formula; system; theory; result
rock salt AlN with Be on 8.33% of the cation sites and Ge on 8.33% of the cation sites; stress-free, one quasi-random Al40Be4Ge4N48 cell; r2SCAN+rVV10; "effective coordination number of Al 6.0; mean bond length of Al 2.015 Å; effective coordination number of Ge 5.9; mean bond length of Ge 1.996 Å; effective coordination number of Be 3.4; mean bond length of Be 1.819 Å"
layered hexagonal (held flat) AlN with Zn on 8.33% of the cation sites and Zr on 8.33% of the cation sites; clamped to the wurtzite phase's (0001) plane at -2% biaxial strain, one quasi-random Al40Zn4Zr4N48 cell; r2SCAN+rVV10; "effective coordination number of Al 3.3; mean bond length of Al 1.789 Å; effective coordination number of Zn 3.1; mean bond length of Zn 1.887 Å; effective coordination number of Zr 3.8; mean bond length of Zr 1.985 Å"
rocksalt AlN co-doped with 8.33% Ti on the cation sublattice and 8.33% C on the anion sublattice; stress-free, one quasi-random Al44Ti4C4N44 cell; r2SCAN+rVV10; "effective coordination number of Al 6.0; mean bond length of Al 2.031 Å; effective coordination number of Ti 5.9; mean bond length of Ti 2.068 Å; effective coordination number of N 6.0; mean bond length of N 2.033 Å"
zincblende Al0.67Sc0.33N containing substitutional Hf (2.08 at.%, cation basis) and C (2.08 at.%, anion basis); stress-free, one quasi-random Al31Sc16HfCN47 cell; r2SCAN+rVV10; "effective coordination number of Al 4.0; mean bond length of Al 1.915 Å; effective coordination number of Sc 4.0; mean bond length of Sc 2.075 Å; effective coordination number of Hf 4.0; mean bond length of Hf 2.052 Å"
zb-AlN:B,La with B on 12.5% and La on 12.5% of cation sites; stress-free, one quasi-random Al36B6La6N48 cell; r2SCAN+rVV10; "effective coordination number of Al 3.9; mean bond length of Al 1.904 Å; effective coordination number of La 4.2; mean bond length of La 2.356 Å; effective coordination number of B 3.1; mean bond length of B 1.530 Å"
zinc blende Al0.75Sc0.25N with Zn on 4.17% of the cation sites and Zr on 4.17% of the cation sites; stress-free, one quasi-random Al32Sc12Zr2Zn2N48 cell; r2SCAN+rVV10; "effective coordination number of Al 4.0; mean bond length of Al 1.909 Å; effective coordination number of Sc 4.0; mean bond length of Sc 2.067 Å; effective coordination number of Zn 4.0; mean bond length of Zn 2.030 Å"
layered hexagonal (held flat) AlN with Ga on 12.5% of the cation sites and Gd on 12.5% of the cation sites; stress-free, one quasi-random Al36Ga6Gd6N48 cell; r2SCAN+rVV10; "effective coordination number of Al 4.3; mean bond length of Al 1.951 Å; effective coordination number of Gd 4.8; mean bond length of Gd 2.241 Å; effective coordination number of Ga 4.4; mean bond length of Ga 2.020 Å"
anion-site As-doped (2.08%) layered hexagonal Al0.75Sc0.25N, constrained flat; stress-free, one quasi-random Al36Sc12N47As cell; r2SCAN+rVV10; "effective coordination number of Al 4.4; mean bond length of Al 1.962 Å; effective coordination number of Sc 4.7; mean bond length of Sc 2.113 Å; effective coordination number of N 4.4; mean bond length of N 1.992 Å"